{"formula": "Ba3IrO6", "sg": "C2/m", "xc": "DFT (r2SCAN)", "formation energy [eV per atom]": -2.23}
{"formula": "Cu3O4", "sg": "#14", "xc": "r2SCAN+U+rVV10", "largest atomic moment [μB]": 0.63, "magnetisation [T]": 0.00, "lead of parallel spins over the best other order [meV per magnetic atom]": -38}
{"formula": "Ag4In2Mg13PbTe20(010) surface", "sg": "#1", "xc": "r2SCAN+rVV10", "remark": "may be polar", "surface energy [J/m²]": 0.51}
{"formula": "In2Ni9Pr", "sg": "#127", "xc": "DFT (r2SCAN)", "volume [Å³ per atom]": 13.7}